Relaxed structures from a DFT study of SiHCl2 adsorbed on Si-terminated TaSi2(10-12) precovered with 6.5 I per nm²

They can include metastable forms and reference structures, such as a clean host or a free molecule. Learned potentials proposed many of the starting structures, and made any amorphous part.

A slab (Cl2HI10Si61Ta27), relaxed in rev-vdW-DF2 with the first 45 atoms held:
101
Lattice="14.3049 0 0 -4.6427 10.6756 0 0 0 25" pbc="T T F"
Si 10.787 1.638 6
Si 6.519 2.264 6.038
Si -0.298 5.197 6
Si 9.74 5.822 6.038
Si 2.923 8.755 6
Si -1.344 9.381 6.038
Si 13.721 0.529 6.488
Si 2.636 4.087 6.488
Si 5.857 7.646 6.488
Ta 8.317 0.564 6.88
Si 4.068 1.101 6.86
Ta 11.538 4.123 6.88
Si 7.289 4.66 6.86
Ta 0.454 7.681 6.88
Si 10.509 8.218 6.86
Ta 0.257 3.004 7.31
Ta 3.478 6.563 7.31
Ta 6.698 10.121 7.31
Ta 1.67 0.107 7.74
Ta 4.891 3.665 7.74
Ta 8.112 7.224 7.74
Si 9.069 3.049 7.759
Si -2.015 6.607 7.759
Si 1.205 10.166 7.759
Si 12.182 1.921 8.132
Si 1.098 5.48 8.132
Si 4.319 9.038 8.132
Si 6.761 2.045 8.581
Si 2.493 2.671 8.62
Si 9.981 5.604 8.581
Si 5.714 6.229 8.62
Si -1.103 9.162 8.581
Si 8.935 9.788 8.62
Si 9.695 0.936 9.069
Si -1.389 4.494 9.069
Si 1.831 8.053 9.069
Si 0.042 1.508 9.442
Si 3.263 5.067 9.442
Si 6.483 8.625 9.442
Ta 4.291 0.971 9.461
Ta 7.512 4.53 9.461
Ta 10.733 8.088 9.461
Ta 10.536 3.411 9.891
Ta -0.548 6.97 9.891
Ta 2.672 10.528 9.891
Ta 11.954 0.525 10.301
Si 5.053 3.481 10.336
Ta 0.862 4.085 10.27
Si 8.263 6.988 10.322
Ta 4.09 7.659 10.35
Si -2.805 10.583 10.296
Si 8.198 2.316 10.701
Si 11.395 5.862 10.69
Si 0.271 9.436 10.686
Si 12.782 3.104 11.141
Si 4.95 10.257 11.108
Si 2.69 2.485 11.233
Si 1.708 6.668 11.243
Si 9.142 9.563 11.201
Si 5.863 6.017 11.312
Si 5.727 1.369 11.723
Si -2.163 8.515 11.708
Si 8.933 4.89 11.759
Ta 0.258 1.43 11.957
Ta 3.442 4.968 12.018
Ta 6.782 8.584 11.951
Si 10.427 1.89 12.099
Si 2.381 9.021 12.06
Si -0.705 5.427 12.167
Ta 9.822 7.361 12.348
Ta 3.329 0.292 12.366
Ta 6.636 3.758 12.389
Ta 8.034 0.814 12.833
Si 12.254 0.363 12.911
Si 1.07 3.79 12.882
Ta 11.205 4.427 12.869
Ta 0.033 8.008 12.932
Si 4.498 8.695 13.03
Si 4.238 2.82 13.143
Si 7.486 6.386 13.097
Si -3.637 9.945 13.069
Si 0.93 10.338 13.492
Si -2.203 6.763 13.553
Si 12.999 2.663 13.72
Si 9.039 3.092 13.706
Si 1.35 5.945 13.853
Si 5.624 10.492 14.173
I 3.95 6.513 14.501
I 3.068 1.541 15.061
I 7.02 4.794 15.133
I 9.949 8.636 15.087
I 6.76 0.704 15.421
I 11.553 5.3 15.649
I -0.259 8.424 15.778
I 13.5 1.763 16.077
I 1.198 4.951 16.236
I 9.658 2.376 16.312
Si 5.93 9.764 16.451
Cl 6.926 7.925 16.582
Cl 4.124 9.3 17.37
H 6.69 10.652 17.36

A slab (Cl2HI10Si61Ta27), relaxed in rev-vdW-DF2 with the first 45 atoms held:
101
Lattice="14.3049 0 0 -4.6427 10.6756 0 0 0 25" pbc="T T F"
Si 10.787 1.638 6
Si 6.519 2.264 6.038
Si -0.298 5.197 6
Si 9.74 5.822 6.038
Si 2.923 8.755 6
Si -1.344 9.381 6.038
Si 13.721 0.529 6.488
Si 2.636 4.087 6.488
Si 5.857 7.646 6.488
Ta 8.317 0.564 6.88
Si 4.068 1.101 6.86
Ta 11.538 4.123 6.88
Si 7.289 4.66 6.86
Ta 0.454 7.681 6.88
Si 10.509 8.218 6.86
Ta 0.257 3.004 7.31
Ta 3.478 6.563 7.31
Ta 6.698 10.121 7.31
Ta 1.67 0.107 7.74
Ta 4.891 3.665 7.74
Ta 8.112 7.224 7.74
Si 9.069 3.049 7.759
Si -2.015 6.607 7.759
Si 1.205 10.166 7.759
Si 12.182 1.921 8.132
Si 1.098 5.48 8.132
Si 4.319 9.038 8.132
Si 6.761 2.045 8.581
Si 2.493 2.671 8.62
Si 9.981 5.604 8.581
Si 5.714 6.229 8.62
Si -1.103 9.162 8.581
Si 8.935 9.788 8.62
Si 9.695 0.936 9.069
Si -1.389 4.494 9.069
Si 1.831 8.053 9.069
Si 0.042 1.508 9.442
Si 3.263 5.067 9.442
Si 6.483 8.625 9.442
Ta 4.291 0.971 9.461
Ta 7.512 4.53 9.461
Ta 10.733 8.088 9.461
Ta 10.536 3.411 9.891
Ta -0.548 6.97 9.891
Ta 2.672 10.528 9.891
Ta 11.954 0.531 10.286
Ta 0.866 4.09 10.276
Si 8.268 6.984 10.312
Ta 4.092 7.653 10.344
Si -2.801 10.588 10.296
Si 5.064 3.476 10.353
Si 8.191 2.312 10.729
Si 11.394 5.863 10.686
Si 0.273 9.431 10.678
Si 12.783 3.105 11.139
Si 4.943 10.264 11.117
Si 2.703 2.491 11.239
Si 1.702 6.671 11.25
Si 9.137 9.57 11.189
Si 5.865 6.003 11.295
Si -2.169 8.522 11.699
Si 5.734 1.348 11.762
Si 8.93 4.891 11.77
Ta 6.773 8.585 11.936
Ta 0.272 1.441 11.952
Ta 3.447 4.971 12.014
Si 10.424 1.913 12.116
Si 2.347 9.051 12.088
Si -0.713 5.435 12.151
Ta 9.811 7.372 12.339
Ta 3.322 0.291 12.374
Ta 6.637 3.759 12.438
Si 12.282 0.409 12.869
Ta 8.056 0.807 12.884
Si 1.062 3.825 12.891
Ta 11.207 4.432 12.856
Ta 0.019 8.018 12.904
Si 4.459 8.486 12.95
Si 7.482 6.401 13.077
Si -3.668 9.937 13.071
Si 4.254 2.829 13.16
Si -2.208 6.762 13.539
Si 0.887 10.354 13.587
Si 13.017 2.686 13.733
Si 9.063 3.079 13.775
Si 1.287 5.965 13.903
Si 5.655 10.308 13.968
I 3.929 6.478 14.522
H 8.005 0.889 14.849
I 2.974 1.573 15.017
I 9.784 8.617 15.06
I 7.072 4.999 15.182
Si 6.667 0.322 15.452
I 11.535 5.316 15.628
I -0.587 8.512 15.706
I 13.503 1.813 16.079
I 6.235 9.322 16.222
I 9.653 2.454 16.286
I 1.173 5.092 16.335
Cl 2.731 9.467 16.62
Cl 6.068 1.812 16.738

A slab (Cl2HI10Si61Ta27), relaxed in rev-vdW-DF2 with the first 45 atoms held:
101
Lattice="14.3049 0 0 -4.6427 10.6756 0 0 0 25" pbc="T T F"
Si 10.787 1.638 6
Si 6.519 2.264 6.038
Si -0.298 5.197 6
Si 9.74 5.822 6.038
Si 2.923 8.755 6
Si -1.344 9.381 6.038
Si 13.721 0.529 6.488
Si 2.636 4.087 6.488
Si 5.857 7.646 6.488
Ta 8.317 0.564 6.88
Si 4.068 1.101 6.86
Ta 11.538 4.123 6.88
Si 7.289 4.66 6.86
Ta 0.454 7.681 6.88
Si 10.509 8.218 6.86
Ta 0.257 3.004 7.31
Ta 3.478 6.563 7.31
Ta 6.698 10.121 7.31
Ta 1.67 0.107 7.74
Ta 4.891 3.665 7.74
Ta 8.112 7.224 7.74
Si 9.069 3.049 7.759
Si -2.015 6.607 7.759
Si 1.205 10.166 7.759
Si 12.182 1.921 8.132
Si 1.098 5.48 8.132
Si 4.319 9.038 8.132
Si 6.761 2.045 8.581
Si 2.493 2.671 8.62
Si 9.981 5.604 8.581
Si 5.714 6.229 8.62
Si -1.103 9.162 8.581
Si 8.935 9.788 8.62
Si 9.695 0.936 9.069
Si -1.389 4.494 9.069
Si 1.831 8.053 9.069
Si 0.042 1.508 9.442
Si 3.263 5.067 9.442
Si 6.483 8.625 9.442
Ta 4.291 0.971 9.461
Ta 7.512 4.53 9.461
Ta 10.733 8.088 9.461
Ta 10.536 3.411 9.891
Ta -0.548 6.97 9.891
Ta 2.672 10.528 9.891
Ta 11.958 0.508 10.309
Si 5.047 3.452 10.339
Ta 0.867 4.091 10.298
Si 8.265 7.023 10.281
Ta 4.073 7.671 10.329
Si -2.816 10.561 10.315
Si 8.176 2.288 10.713
Si 11.398 5.885 10.682
Si 0.249 9.44 10.673
Si 12.788 3.077 11.121
Si 4.953 10.229 11.096
Si 2.666 2.434 11.221
Si 5.764 5.97 11.189
Si 1.702 6.647 11.23
Si 9.176 9.599 11.236
Si 8.951 4.844 11.684
Si -2.213 8.475 11.718
Si 5.682 1.32 11.785
Ta 0.273 1.423 11.983
Ta 3.425 4.926 11.989
Ta 6.811 8.573 12.018
Si 2.363 8.985 12.01
Si 10.43 1.897 12.109
Si -0.732 5.421 12.173
Ta 3.294 0.233 12.407
Ta 9.719 7.344 12.363
Ta 6.556 3.725 12.473
Ta 11.166 4.381 12.799
Ta 0.009 7.947 12.812
Si 12.294 0.455 12.92
Ta 8.012 0.733 12.86
Si 1.082 3.876 12.936
Si 7.346 6.145 12.912
Si 4.473 8.671 13.008
Si 4.168 2.79 13.127
Si -3.711 9.881 13.3
Si 8.849 3.093 13.516
Si -2.359 6.728 13.487
Si 0.941 10.21 13.519
Si -1.17 2.924 13.702
Si 5.618 10.583 14.009
Si 1.254 6.012 14.064
I 4.023 6.389 14.391
I 8.088 7.658 14.773
I 3.17 1.512 15.085
I 6.258 3.945 15.405
I 6.953 0.264 15.525
I 10.123 4.057 15.518
I -1.159 7.752 15.507
I -4.094 9.979 15.912
I -0.682 2.791 16.175
Si 1.559 5.761 16.526
I 5.957 10.295 16.487
H 2.596 4.715 16.785
Cl 2.38 7.6 17.133
Cl 0.157 5.518 18.059

A slab (Cl2HI10Si61Ta27), relaxed in rev-vdW-DF2 with the first 45 atoms held:
101
Lattice="14.3049 0 0 -4.6427 10.6756 0 0 0 25" pbc="T T F"
Si 10.787 1.638 6
Si 6.519 2.264 6.038
Si -0.298 5.197 6
Si 9.74 5.822 6.038
Si 2.923 8.755 6
Si -1.344 9.381 6.038
Si 13.721 0.529 6.488
Si 2.636 4.087 6.488
Si 5.857 7.646 6.488
Ta 8.317 0.564 6.88
Si 4.068 1.101 6.86
Ta 11.538 4.123 6.88
Si 7.289 4.66 6.86
Ta 0.454 7.681 6.88
Si 10.509 8.218 6.86
Ta 0.257 3.004 7.31
Ta 3.478 6.563 7.31
Ta 6.698 10.121 7.31
Ta 1.67 0.107 7.74
Ta 4.891 3.665 7.74
Ta 8.112 7.224 7.74
Si 9.069 3.049 7.759
Si -2.015 6.607 7.759
Si 1.205 10.166 7.759
Si 12.182 1.921 8.132
Si 1.098 5.48 8.132
Si 4.319 9.038 8.132
Si 6.761 2.045 8.581
Si 2.493 2.671 8.62
Si 9.981 5.604 8.581
Si 5.714 6.229 8.62
Si -1.103 9.162 8.581
Si 8.935 9.788 8.62
Si 9.695 0.936 9.069
Si -1.389 4.494 9.069
Si 1.831 8.053 9.069
Si 0.042 1.508 9.442
Si 3.263 5.067 9.442
Si 6.483 8.625 9.442
Ta 4.291 0.971 9.461
Ta 7.512 4.53 9.461
Ta 10.733 8.088 9.461
Ta 10.536 3.411 9.891
Ta -0.548 6.97 9.891
Ta 2.672 10.528 9.891
Ta 11.95 0.527 10.27
Si 5.068 3.474 10.331
Ta 0.854 4.091 10.286
Si 8.27 6.987 10.318
Ta 4.09 7.641 10.299
Si -2.795 10.586 10.3
Si 8.206 2.333 10.69
Si 11.401 5.854 10.684
Si 0.333 9.428 10.697
Si 12.76 3.096 11.143
Si 4.921 10.196 11.14
Si 2.644 2.447 11.185
Si 1.698 6.67 11.191
Si 9.08 9.556 11.22
Si 5.892 6.013 11.327
Si 5.716 1.368 11.713
Si -2.152 8.51 11.707
Si 8.918 4.909 11.786
Ta 0.243 1.437 11.958
Ta 3.481 4.976 11.998
Ta 6.72 8.53 11.989
Si 10.389 1.905 12.231
Si -0.663 5.432 12.2
Si 2.568 8.989 12.22
Ta 9.81 7.37 12.336
Ta 3.341 0.275 12.39
Ta 6.606 3.774 12.426
Ta 7.974 0.869 12.798
Si 12.183 0.311 12.876
Si 1.088 3.816 12.918
Ta 11.199 4.45 12.856
Ta 0.079 7.999 12.9
Si 4.357 7.437 12.958
Si -3.648 9.944 13.027
Si 4.134 2.75 13.121
Si 7.491 6.331 13.296
Si -2.172 6.777 13.534
Si 0.986 10.318 13.478
Si 12.9 2.601 13.708
Si 1.707 6.069 13.749
Si 5.233 9.95 13.719
Si 8.942 3.167 13.773
I 9.938 8.698 15.049
I 2.856 1.081 15.138
I 5.516 3.812 15.066
I 6.907 0.42 15.472
I 11.651 5.341 15.616
I -0.155 8.251 15.727
I 7.533 6.356 15.861
H 2.798 4.082 15.983
Si 2.18 5.434 16.011
I 13.366 1.952 16.109
I 5.789 9.726 16.169
I 9.222 2.876 16.322
Cl 3.582 6.771 16.75
Cl 0.7 5.217 17.442

A slab (I10Si60Ta27), relaxed in rev-vdW-DF2 with the first 45 atoms held:
97
Lattice="14.3049 0 0 -4.6427 10.6756 0 0 0 25" pbc="T T F"
Si 10.787 1.638 6
Si 6.519 2.264 6.038
Si -0.298 5.197 6
Si 9.74 5.822 6.038
Si 2.923 8.755 6
Si -1.344 9.381 6.038
Si 13.721 0.529 6.488
Si 2.636 4.087 6.488
Si 5.857 7.646 6.488
Ta 8.317 0.564 6.88
Si 4.068 1.101 6.86
Ta 11.538 4.123 6.88
Si 7.289 4.66 6.86
Ta 0.454 7.681 6.88
Si 10.509 8.218 6.86
Ta 0.257 3.004 7.31
Ta 3.478 6.563 7.31
Ta 6.698 10.121 7.31
Ta 1.67 0.107 7.74
Ta 4.891 3.665 7.74
Ta 8.112 7.224 7.74
Si 9.069 3.049 7.759
Si -2.015 6.607 7.759
Si 1.205 10.166 7.759
Si 12.182 1.921 8.132
Si 1.098 5.48 8.132
Si 4.319 9.038 8.132
Si 6.761 2.045 8.581
Si 2.493 2.671 8.62
Si 9.981 5.604 8.581
Si 5.714 6.229 8.62
Si -1.103 9.162 8.581
Si 8.935 9.788 8.62
Si 9.695 0.936 9.069
Si -1.389 4.494 9.069
Si 1.831 8.053 9.069
Si 0.042 1.508 9.442
Si 3.263 5.067 9.442
Si 6.483 8.625 9.442
Ta 4.291 0.971 9.461
Ta 7.512 4.53 9.461
Ta 10.733 8.088 9.461
Ta 10.536 3.411 9.891
Ta -0.548 6.97 9.891
Ta 2.672 10.528 9.891
Ta 11.954 0.502 10.314
Si 5.056 3.451 10.332
Ta 0.864 4.08 10.281
Si 8.269 7.024 10.287
Ta 4.069 7.666 10.339
Si -2.817 10.556 10.312
Si 8.176 2.285 10.717
Si 11.396 5.883 10.683
Si 0.252 9.442 10.667
Si 12.79 3.073 11.133
Si 4.95 10.223 11.111
Si 2.675 2.434 11.201
Si 5.767 5.975 11.208
Si 1.707 6.647 11.185
Si 9.173 9.593 11.24
Si 8.955 4.843 11.689
Si -2.226 8.476 11.721
Si 5.69 1.319 11.783
Ta 0.279 1.416 11.983
Ta 3.429 4.93 12.002
Ta 6.807 8.565 12.024
Si 2.363 8.984 12.014
Si 10.428 1.896 12.101
Si -0.736 5.419 12.124
Ta 3.297 0.237 12.4
Ta 9.728 7.339 12.379
Ta 6.555 3.727 12.476
Ta 11.179 4.377 12.809
Ta -0.007 7.962 12.803
Si 12.298 0.473 12.933
Ta 8.013 0.725 12.872
Si 1.129 3.765 12.922
Si 7.355 6.147 12.928
Si 4.477 8.656 13.03
Si 4.171 2.781 13.118
Si -3.701 9.879 13.306
Si 8.854 3.084 13.52
Si -2.335 6.721 13.505
Si 0.937 10.219 13.516
Si 1.399 6.008 13.563
Si -1.135 2.97 13.741
Si 5.627 10.583 14.008
I 3.889 6.388 14.576
I 8.117 7.643 14.804
I 3.206 1.506 15.091
I 6.276 3.94 15.405
I 10.149 4.023 15.527
I 6.964 0.18 15.557
I -1.074 7.627 15.555
I -4.101 10.046 15.898
I -0.506 3.099 16.236
I 5.993 10.337 16.494
